PBEsol gives orthorhombic In3 Na3 P2 (No. 47) a density of states within about 0.2 eV of the Fermi energy of 0.483 states/eV per atom.
Experimentally, unstrained Al1 O3 Sc1 (perovskite, Pnma) has a density of 4.28 g/cm³. PBEsol predicts that monoclinic Al1 O3 Sc1 (No. 12) ((001) biaxial strain, ε = -0.8%) has a lattice parameter a of 12.49 Å, a unit cell dimension b of 3.091 Å, a c of 5.867 Å, a crystallographic density D_x of 3.590 g/cc, an average distance from each atom to its closest neighbor of 1.826 Å and a minimum first-shell coordination distance d_min of Sc of 2.029 Å.
optB88-vdW predicts that 2H-TaS2 (at a pressure of 1.5 GPa) has a calculated E_gap of 0.0 eV.
PBEsol gives hexagonal Co6 Ge3 Hf1 Si3 (No. 187) (-1.5% [11-20] uniaxial strain) a c of 7.654 Å, a crystallographic density D_x of 8.754 g/cc, an average distance from each atom to its closest neighbor of 2.392 Å, a minimum first-shell coordination distance d_min of Co of 2.351 Å, a maximum first-shell bond length around cobalt of 2.558 Å and an average transverse strain of 0.336 %.